Computed values

r²SCAN+rVV10 predicts that ZrS2 [P-3m1] (1T polytype, in tension along [0001], other stresses relaxed) has a σ_true at 1% tensile strain of 0.33 GPa, a σ_true at 2.5% tensile strain of 0.73 GPa, a σ_true at 5% tensile strain of 1.16 GPa, a σ_true at 7.5% tensile strain of 1.41 GPa, a σ_true at 8.8% tensile strain of 1.46 GPa and a σ_true at 10% tensile strain of 1.48 GPa. RPBE predicts that Co [P6_3/mmc] (tensile loading in the [10-10] direction, uniaxial stress state) (remark: past the first instability in PBEsol) has a σ_true at 12.5% tensile strain of 20.9 GPa, a σ_true at 15% tensile strain of 22.4 GPa, a σ_true at 17.5% tensile strain of 23.4 GPa, a σ_true at 20% tensile strain of 24.2 GPa, a σ_true at 22.5% tensile strain of 24.6 GPa and a σ_true at 25% tensile strain of 24.7 GPa. DFT (r2SCAN) predicts that ScN [Fm-3m] (tensile loading in the [111] direction, uniaxial stress state) has a σ_true at 1% tensile strain of 4.22 GPa, a σ_true at 2.5% tensile strain of 10.5 GPa, a σ_true at 5% tensile strain of 20.9 GPa and a σ_true at 7.5% tensile strain of 30.9 GPa. DFT (r2SCAN) gives Ni2Al3 [P-3m1] (D5_13, tensile loading in the [2-1-10] direction under uniaxial stress) (remark: past the first instability in r2SCAN) a σ_true at 17.5% tensile strain of 26.2 GPa, a σ_true at 20% tensile strain of 27.1 GPa, a σ_true at 22.5% tensile strain of 27.4 GPa, a σ_true at 25% tensile strain of 27.3 GPa and a σ_true at 27.5% tensile strain of 26.7 GPa. RPBE gives NbN [Fm-3m] (pulled along [100] under a steady isostatic pressure of 8 GPa, otherwise free to deform, stress and strain zeroed after pressurization) (remark: in r2SCAN the structure is unstable, or nearly so, even before it's strained) a σ_true at 15% tensile strain of 30.7 GPa and a σ_true at 17.5% tensile strain of 30.2 GPa. RPBE gives NiAl3 [Pnma] (cementite-type structure, axes c < a < b, in tension along [010], other stresses relaxed) (remark: past the first instability in r2SCAN) a σ_true at 15% tensile strain of 11.2 GPa. RPBE predicts that HfO2 [Pca21] (polar orthorhombic structure, axes b < c < a, in tension along [010], other stresses relaxed) has a σ_true at 12.5% tensile strain of 34.2 GPa, a σ_true at 13.1% tensile strain of 34.0 GPa, a σ_true at 13.8% tensile strain of 33.1 GPa and a σ_true at 15% tensile strain of 29.6 GPa. DFT (r2SCAN) gives an ordered alloy with Ca substituting for 1 of 16 Mo atoms in Mo [Im-3m] (Mo15Ca cell in Pm-3m, no net charge, uniaxial-stress tension in [100], other stress components zero) a σ_true at 1% tensile strain of 3.38 GPa, a σ_true at 2.5% tensile strain of 8.06 GPa, a σ_true at 5% tensile strain of 14.8 GPa, a σ_true at 7.5% tensile strain of 20.1 GPa, a σ_true at 10% tensile strain of 23.9 GPa and a σ_true at 12.5% tensile strain of 25.7 GPa. DFT (r2SCAN) gives MoSi2 [P6_222] (C40 structure, uniaxial tension along [10-10], all other stress components relaxed) (remark: treated as a metal, though r2SCAN gives it a small gap) a σ_true at 13.9% tensile strain of 25.7 GPa, a σ_true at 15% tensile strain of 25.5 GPa, a σ_true at 16.2% tensile strain of 25.0 GPa and a σ_true at 17.5% tensile strain of 23.4 GPa. DFT (r2SCAN) gives an ordered alloy with N substituting for 1 of 8 As atoms in GaAs [F-43m] (charge-neutral Ga8As7N cell with F-43m symmetry, under [111] uniaxial tensile stress, remaining stresses zero) (remark: the structure may change to another form before the highest stress) a σ_true at 20.3% tensile strain of 10.4 GPa and a σ_true at 21.6% tensile strain of 9.98 GPa. r²SCAN+rVV10 predicts that P [Cmce] (black-phosphorus-type structure, axes a < c < b, in tension along [001], other stresses relaxed) has a σ_true at 30% tensile strain of 8.44 GPa and a σ_true at 32.5% tensile strain of 8.22 GPa. DFT (r2SCAN) predicts that Re [P6_3/mmc] (tensile loading in the [10-10] direction, uniaxial stress state) (remark: in r2SCAN the structure is unstable, or nearly so, even before it's strained) has a σ_true at 15% tensile strain of 41.4 GPa, a σ_true at 17.5% tensile strain of 44.7 GPa, a σ_true at 20% tensile strain of 46.8 GPa, a σ_true at 22.5% tensile strain of 47.7 GPa, a σ_true at 25% tensile strain of 47.9 GPa and a σ_true at 27.5% tensile strain of 46.4 GPa. DFT (r2SCAN) predicts that Al3Sc [Pm-3m] (L12 structure, in uniaxial strain normal to (110), lateral lattice held) (remark: past the first instability in r2SCAN) has a σ_true at 42% tensile strain of 15.4 GPa. RPBE predicts that BaF2 [Fm-3m] (fluorite-type structure, in tension along [100], other stresses relaxed) (remark: past the first instability in r2SCAN) has a σ_true at 47.5% tensile strain of 22.0 GPa, a σ_true at 50% tensile strain of 21.9 GPa, a σ_true at 52.5% tensile strain of 21.8 GPa, a σ_true at 55% tensile strain of 21.6 GPa and a σ_true at 57.5% tensile strain of 21.3 GPa. RPBE predicts that Ru [Fm-3m] (uniaxial deformation normal to the (100) planes, Poisson effect suppressed) (remark: past the first instability in r2SCAN) has a σ_true at 27% tensile strain of 49.6 GPa, a σ_true at 30% tensile strain of 48.7 GPa and a σ_true at 33% tensile strain of 47.3 GPa. RPBE gives Si2N2O [Cmc2_1] (sinoite-type, axes ordered c < b < a, [100] uniaxial tension, transverse and shear stresses relaxed) a σ_true at 15% tensile strain of 39.6 GPa, a σ_true at 17.5% tensile strain of 45.1 GPa, a σ_true at 20% tensile strain of 50.0 GPa, a σ_true at 22.5% tensile strain of 54.2 GPa, a σ_true at 25% tensile strain of 57.8 GPa and a σ_true at 27.5% tensile strain of 60.6 GPa. RPBE predicts that HfSi2 [Cmcm] (C49 structure, axes c < a < b, in tension along [001], other stresses relaxed) (remark: past the first instability in r2SCAN) has a σ_true at 12.5% tensile strain of 16.9 GPa, a σ_true at 15% tensile strain of 19.3 GPa, a σ_true at 17.5% tensile strain of 21.3 GPa, a σ_true at 20% tensile strain of 22.6 GPa, a σ_true at 22.5% tensile strain of 23.4 GPa and a σ_true at 23.8% tensile strain of 23.4 GPa. DFT-PBEsol predicts that TiAl3 [I4/mmm] (D022 structure, in tension along [100], other stresses relaxed) has a σ_true at 1% tensile strain of 1.58 GPa, a σ_true at 2.5% tensile strain of 3.94 GPa, a σ_true at 5% tensile strain of 7.77 GPa, a σ_true at 7.5% tensile strain of 11.4 GPa, a σ_true at 10% tensile strain of 14.7 GPa and a σ_true at 12.5% tensile strain of 16.8 GPa. RPBE predicts that AlAs [F-43m] (pulled along [100] under a steady isostatic pressure of 8 GPa, otherwise free to deform, stress and strain zeroed after pressurization) has a σ_true at 1% tensile strain of 0.74 GPa, a σ_true at 2.5% tensile strain of 1.94 GPa, a σ_true at 5% tensile strain of 4.11 GPa, a σ_true at 7.5% tensile strain of 6.48 GPa, a σ_true at 10% tensile strain of 9.07 GPa and a σ_true at 12.5% tensile strain of 11.8 GPa. RPBE gives Sn [I4_1/amd] (β-Sn-type lattice, uniaxial tension in the [001] direction, transverse and shear stresses relaxed) (remark: past the first instability in r2SCAN) a σ_true at 20% tensile strain of 3.29 GPa. RPBE gives ZnTe [F-43m] (tensile loading in the [100] direction, uniaxial stress state) a σ_true at 15% tensile strain of 6.37 GPa, a σ_true at 17.5% tensile strain of 7.39 GPa, a σ_true at 20% tensile strain of 8.37 GPa, a σ_true at 22.5% tensile strain of 9.28 GPa, a σ_true at 25% tensile strain of 10.1 GPa and a σ_true at 27.5% tensile strain of 10.8 GPa. rev-vdW-DF2 predicts that GaS [P63/mmc] (β-GaS-type structure, in tension along [0001], other stresses relaxed) has a σ_true at 8.1% tensile strain of 1.24 GPa, a σ_true at 8.6% tensile strain of 1.25 GPa, a σ_true at 10% tensile strain of 1.22 GPa and a σ_true at 12.5% tensile strain of 1.20 GPa. DFT-PBEsol gives Rh [Fm-3m] (uniaxial deformation normal to the (110) planes, Poisson effect suppressed) (remark: past the first instability in r2SCAN) a σ_true at 30% tensile strain of 37.9 GPa, a σ_true at 33% tensile strain of 38.1 GPa, a σ_true at 36% tensile strain of 38.3 GPa, a σ_true at 39% tensile strain of 38.6 GPa, a σ_true at 42% tensile strain of 38.8 GPa and a σ_true at 45% tensile strain of 38.9 GPa. RPBE gives TaC [Fm-3m] (in tension along [110], other stresses relaxed) (remark: past the first instability in r2SCAN) a σ_true at 25% tensile strain of 53.1 GPa, a σ_true at 27.5% tensile strain of 54.4 GPa, a σ_true at 30% tensile strain of 55.8 GPa, a σ_true at 32.5% tensile strain of 56.9 GPa, a σ_true at 35% tensile strain of 57.4 GPa and a σ_true at 37.5% tensile strain of 57.4 GPa. DFT (r2SCAN) gives GeTe [R3m] (polar rhombohedral phase, uniaxial tensile stress along [2-1-10], lateral stresses relaxed) (remark: past the first instability in r2SCAN) a σ_true at 5% tensile strain of 3.22 GPa, a σ_true at 7.5% tensile strain of 4.63 GPa, a σ_true at 10% tensile strain of 5.84 GPa, a σ_true at 12.5% tensile strain of 6.83 GPa, a σ_true at 15% tensile strain of 7.48 GPa and a σ_true at 17.5% tensile strain of 7.83 GPa. DFT-PBEsol gives NaCl [Fm-3m] (tensile loading in the [111] direction, uniaxial stress state) (remark: past the first instability in r2SCAN) a σ_true at 52.5% tensile strain of 12.3 GPa, a σ_true at 55% tensile strain of 12.2 GPa, a σ_true at 57.5% tensile strain of 12.2 GPa, a σ_true at 60% tensile strain of 12.0 GPa and a σ_true at 62.5% tensile strain of 11.8 GPa. RPBE predicts that BAs [F-43m] (pulled along [100] under a steady isostatic pressure of 4 GPa, otherwise free to deform, stress and strain zeroed after pressurization) has a σ_true at 1% tensile strain of 2.50 GPa, a σ_true at 2.5% tensile strain of 6.25 GPa, a σ_true at 5% tensile strain of 12.5 GPa, a σ_true at 7.5% tensile strain of 18.5 GPa, a σ_true at 10% tensile strain of 24.3 GPa and a σ_true at 12.5% tensile strain of 29.8 GPa. RPBE predicts that BaSnO3 [Pm-3m] (cubic perovskite, uniaxial tensile stress along [111], all other stress components zero) (remark: past the first instability in r2SCAN) has a σ_true at 27.5% tensile strain of 28.3 GPa, a σ_true at 30% tensile strain of 28.8 GPa, a σ_true at 32.5% tensile strain of 28.7 GPa, a σ_true at 35% tensile strain of 28.2 GPa and a σ_true at 37.5% tensile strain of 28.0 GPa.